DFT results

DFT-HSE06 gives C on O's site in monoclinic ZrO2 (space group P21/c) (charge -1, spin 1/2, on the O site with 4 Zr at a mean 2.21 Å, about C1 symmetry, nucleus: Zr with 6 O at 2.05 to 2.31 Å and 1 C at 2.28 Å, 2.28 Å from the atom with the most spin) (remark: this charge is never the stable one) a f-electron spin density integrated over the atomic PAW sphere of 0.002 electrons.